Computed values

Within r²SCAN+rVV10, a sheet of Sc2Te3 (space group R-3m) (1 layer) (remark: doubtful: it includes the strain energy of another functional's geometry) is found to have an enthalpy of formation of -1.3 eV/atom. monoclinic MgCd4ZnSe6 (space group Pm) was studied in MACE-MPA-0 (machine-learned potential), where its enthalpy of formation equals -0.7 eV/atom. Within revPBE+D3, trigonal K3NaTeSO8 (space group P3m1) (remark: doubtful: it includes the strain energy of another functional's geometry) is found to have an enthalpy of formation of -1.7 eV/atom. Ge2Sn3Si3 (space group R3m) was studied in WC (remark: doubtful: it includes the strain energy of another functional's geometry), where its enthalpy of formation equals 0.1 eV/atom. Within rev-vdW-DF2, a 2D slab of monoclinic MnPS3 (manganese phosphorus trisulfide) (space group C2/m) (1L) (remark: not the ground state) is found to have an enthalpy of formation of -0.4 eV/atom. trigonal Mg6TeSe5 (space group P31m) was studied in DFT-LDA, where its enthalpy of formation equals -1.1 eV/atom. skippenite (Bi2Se2Te) (space group R-3m) was studied in r²SCAN+D3(BJ), where its enthalpy of formation equals -0.3 eV/atom. Experiment gives it a formation enthalpy of -128 kJ/mol. FeSi-type osmium monosilicide (space group P213) was studied in GGA-PBE, where its enthalpy of formation equals -0.4 eV/atom. Experimentally, OsSi (P213) has a formation enthalpy of -65.2 kJ/mol (298 K). Within r2SCAN meta-GGA, SnWO4 (space group I41md) is found to have an enthalpy of formation of -1.8 eV/atom. When SnWO4 (phase not stated) is measured, the formation enthalpy is -1163 kJ/mol (298 K). Sc4As3P (space group Pm-3m) was studied in DFT-LDA, where its enthalpy of formation equals -1.5 eV/atom. Within SevenNet-0 (machine-learned potential), rhombohedral YGaO3 (space group R3c) is found to have an enthalpy of formation of -2.7 eV/atom. Within RPBE, monoclinic Hf2TiVSi8 (space group Cm) (remark: doubtful: it includes the strain energy of another functional's geometry) is found to have an enthalpy of formation of -0.4 eV/atom.